According to r²SCAN+rVV10, the MgAg (100)/SiO2 (100) (I-42d) interface (remark: this method failed a lab check: work of separation) has a separation work of 1.30 J m-2.
According to r²SCAN+rVV10, the SrIn2O4 (001)/CaPtO3 (001) interface has a separation work of 3.00 J m-2, a minimum interfacial distance of 1.99 Å and an interface dipole (ID) of -2.04 eV.
According to r²SCAN+rVV10, Au (001) deposited on ζ-Fe2N-type Mo2C (101) has an ideal work of separation (W_sep) of 2.91 J m-2, a work of adhesion (capped at twice the metal surface energy) of 2.79 J m-2 and an equilibrium wetting angle θeq of 0 deg.
According to r²SCAN+rVV10, the Pd2Si (10-10)/TiN (100) interface has a separation work of 1.74 J m-2, a minimum interfacial distance of 2.25 Å and a contact potential difference Φ(Pd2Si) − Φ(TiN) of 1.91 eV.
According to r²SCAN+rVV10, Ru(0001) on TiO2(110) (rutile structure) (remark: this method failed a lab check: a work of adhesion's change between two substrates) has an ideal work of separation (W_sep) of 1.21 J m-2, a work of adhesion (capped at twice the metal surface energy) of 1.21 J m-2 and an equilibrium wetting angle θeq of 129 deg.
According to r²SCAN+rVV10, the Ti2AlN (0001)/B4C (010) interface (remark: this method failed a lab check: work of separation) has a separation work of 4.39 J m-2.
At the r²SCAN+rVV10 level, the LaPd3 (100)/KBr (100) interface (remark: this method failed a lab check: work of separation) shows a separation work of 0.46 J m-2.
According to r²SCAN+rVV10, the NbP (001)/Mo3Ga (100) interface (remark: the work of separation and contact potential missed their lab checks) has a separation work of 3.40 J m-2 and a contact potential difference Φ(NbP) − Φ(Mo3Ga) of 0.36 eV.